Computed values

According to r2SCAN+rVV10 with HSE06 band edges, YF₃(010) (Pnma)/ZrO₂(100) (P4₂/nmc) has a valence offset (film less substrate) of -2.22 eV and a conduction offset (film less substrate) of 2.41 eV. At the r2SCAN+rVV10 with HSE06 band edges level, Ca₂SiO₄(010) (Pnma)/CaPtF₆(011̄2) (R3̄) shows a valence offset (film less substrate) of 1.68 eV and a conduction offset (film less substrate) of 2.96 eV. At the r2SCAN+rVV10 with HSE06 band edges level, BaSnO₃(110) (Pm3̄m)/ZnTiO₃(101̄4) (R3̄) shows a valence offset (film less substrate) of 0.30 eV and a conduction offset (film less substrate) of -1.88 eV. At the r2SCAN+rVV10 with HSE06 band edges level, Pnnm RuAs2(010) on F-43m BAs(110) shows a valence offset (film less substrate) of -0.47 eV and a conduction offset (film less substrate) of -1.23 eV.